{"formula": "H-free a-SiO_xC_y with 9 at.% C (cell composition Si42C10O64)", "case": "one HCl molecule, at the minimum-energy site of one simulation cell, centre 3.26 Å from the closest atom of the guest-free glass, closest contact H···O = 2.03 Å", "xc": "r²SCAN+rVV10", "remark": "not checked against measurements; the glass is a bond-switching model; for the intact gas, which may also react with the glass", "gas insertion energy E_ins (w.r.t. the free gas, negative for binding) [eV]": -0.49, "change in zero-point energy on dissolution [eV]": 0.04}
{"formula": "amorphous InGaZnO4 with a low mass density of 5.24 g cm⁻³", "case": "O atom (bonded to 3 In and 1 Ga; 3.53 Å from the defect) at interstitial H (charge +1; as a hydroxyl; nearest metals Ga at 2.5 Å, Zn at 2.7 Å, In at 2.9 Å, Ga at 3.0 Å and In at 3.0 Å)", "xc": "LAK on r²SCAN geometries", "remark": "such values missed their lab check; a learned potential made the glass", "¹⁷O C_Q [MHz]": -2.47}
{"formula": "Nb(110) with 3.3 Cl/nm² on the terrace", "case": "etch step *NbCl + *Cl → NbCl2(g) (the Nb is an adatom, and takes Cl from the terrace), surface unit cell of 1.23 nm²", "xc": "r²SCAN+rVV10", "remark": "not checked against measurements", "reaction energy to the adsorbed products, before desorption [eV]": 0.28, "energy change to the adsorbed product in its lowest-energy binding mode found [eV]": 0.11}
{"formula": "N-for-O substitution at the (110)-plane 180° ferroelectric domain wall in o-phase (Pca2_1) Hf0.5Zr0.5O2", "case": "with the tetragonal pattern reversed and the polar layers in register, cations ordered in planes that alternate along c, charge -1, defect at (0.25, 0.25, 0.25) of the non-polar parent's cell, 4-fold O site, one defect per 74 Å² of wall, wall moving with oxygen crossing the cation plane", "xc": "LDA on r²SCAN+rVV10 geometries", "remark": "not checked against measurements; depends on the cell's width; uncorrected for its images' field, which can attract the wall", "E_a for the wall step through the defect, easier direction [eV]": 0.112, "E_b (wall step through the defect, harder direction) [eV]": 0.321, "overall barrier to wall passage through the defect, lower-barrier direction [eV]": 0.412, "overall migration barrier of the domain wall past the defect in the harder direction [eV]": 0.432}
{"formula": "isolated La atom dissolved in a-SiO2 (OH:Si = 1:6)", "case": "total cell charge +1, mean over cells of the lowest-energy site", "xc": "r2SCAN meta-GGA", "remark": "this method missed its lab check; the glass is a bond-switching model", "distance between La and the closest atom [angstrom]": 2.15}
{"formula": "amorphous SiO2 with 4.1 OH per nm²", "case": "WF6 adsorbed on a full inhibitor layer of acetic acid (bound by AcOH + OH* → C2H3O2* + H2O; 3.4 per nm²), 1.45 nm² cell, gas at 10 Pa", "xc": "transition-state theory on rev-vdW-DF2//r²SCAN+rVV10", "remark": "not checked against measurements; one patch of a glass that a learned potential made; the slab has a lower form; with estimated vibrations", "log10(θ) at adsorption-desorption equilibrium for the intact molecule, 400 °C, reactions ignored": -10.1}
{"formula": "cubic AlIr", "sg": "Pm-3m", "case": "glide by [001] on the (110) slip plane, 2% in-plane biaxial compression", "xc": "PBEsol on r²SCAN geometries", "remark": "not checked against measurements; the true top may lie between two points", "unstable SFE with both in-plane and out-of-plane relaxation [mJ/m²]": 705}
{"formula": "cubic silicon", "sg": "Fd-3m", "case": "primary Si recoil, primary knock-on atom with 4 bonds to Si, given 14.3 eV of kinetic energy along [0.84 -0.49 -1], 15° from head-on with a bonded neighbor, aimed 0.6 Å wide of the Si atom 2.3 Å ahead, one 144-atom simulation at 0 K", "xc": "HSE06 on r²SCAN geometries", "remark": "not checked against measurements", "highest potential energy of any trajectory frame, referenced to the ideal crystal [eV]": 12.46}
{"formula": "ligand-exchange intermediate for ScBr3(g) + AlI3(g) → ScBr2I(g) + AlBrI2(g)", "case": "singlet, both breaking and forming bonds present", "xc": "PW6B95-D3(BJ)//ωB97X-D3(BJ)", "remark": "not checked against measurements", "enthalpy relative to the separated reactants at 298 K [kJ mol⁻¹]": -151.3}
{"formula": "wurtzite GaN with Zn on 8.33% of the cation sites and Si on 8.33% of the cation sites", "case": "(0001) film at 0% biaxial strain, one quasi-random Ga40Zn4Si4N48 cell, single domain", "xc": "DFT-LDA", "remark": "not checked against measurements", "elastic constant C11 [GPa]": 362, "elastic constant C12 [GPa]": 138, "elastic constant C13 [GPa]": 102, "elastic constant C33 [GPa]": 400, "elastic constant C44 [GPa]": 94}
{"formula": "loss of one H atom from adsorbed CH3CH2CH2CH to the Ir(111) surface, leaving CH3CH2CH2C* and H*", "xc": "optB88-vdW//rev-vdW-DF2", "remark": "not checked against measurements", "reaction energy E_rxn, non-interacting separate adsorbates [eV]": -0.82}
{"formula": "cubic cobalt disilicide", "sg": "Fm-3m", "case": "fluorite-type structure, under a constant hydrostatic pressure of 4 GPa, in shear on (001) along [110], other stresses relaxed, stress and strain counted from the hydrostatic state", "xc": "r2SCAN meta-GGA", "remark": "past the first instability in r2SCAN", "true stress in shear at 14% strain [GPa]": 11.8}
{"formula": "solid Hf(C13H14)(OMe)(Me) (C13H14 has SMILES CC(C)(c1ccc[cH-]1)c1ccc[cH-]1)", "case": "molecular solid, space group: P21/c, formula units per primitive cell: 4, packing: hypothetical, from the Zr analog", "xc": "r²SCAN-D4//rev-vdW-DF2", "remark": "the same calculation in rev-vdW-DF2 missed its lab check on differences between like compounds; melting and decomposition are ignored; this method overstates metal-organics' vapor pressures, on average over tenfold", "log10 of the vapor pressure in Pa at 25 °C": 0.4, "log10 of the vapor pressure in Pa at 75 °C": 2.7, "log10 of the vapor pressure in Pa at 125 °C": 4.4, "log10 of the vapor pressure in Pa at 175 °C": 5.8, "solid–vapour equilibrium temperature at 1 Torr [K]": 334}
{"formula": "clean Si(001)-2×1, with its top layer of Ge", "case": "reaction InCH3(g) → InCH3* (adsorption of a growth species), 2.36 nm² surface cell", "xc": "r²SCAN+rVV10", "shortest bond from the adsorbed In to the surface's Ge [Å]": 2.62, "shortest bond from the adsorbed In to the surface's Si [Å]": 3.15, "Hirshfeld charge of the adsorbed In atom [e]": 0.38, "Hirshfeld charge of the adsorbed C atom [e]": -0.23}
{"formula": "Pca2_1 Hf0.5Zr0.5O2 (001) slab in vacuum (6 cation layers)", "case": "polar axis c, Hf and Zr in alternate planes, with 1 × (3 O replaced by 2 N) on each face per 26 Å² cell, faces named by its polarization as cut", "xc": "r²SCAN on r²SCAN+rVV10 geometries", "remark": "not checked against measurements", "energy of the parent bulk crystal relative to the bulk monoclinic (P21/c) phase [meV per cation]": 55.3}
{"formula": "amorphous Si3N4 with 4.3×10¹⁴ cm⁻² NH2 and 4.3×10¹⁴ cm⁻² NH", "case": "reaction N-H* + MoCl5 → N-MoCl4* + HCl at a full inhibitor layer of benzotriazole (bound by benzotriazole + NH2* → C6H4N3* + NH3; 3.4 per nm²), 1.16 nm² surface unit cell", "xc": "optB88-vdW//r²SCAN+rVV10", "remark": "not checked against measurements; its edge-sharing tetrahedra may be unusually reactive; one patch of a glass that a learned potential made; other bonds change too; the by-product is still bonded; the slab has a lower form", "ΔE_rxn from separated reactants to the byproduct-bound intermediate [eV]": 0.26}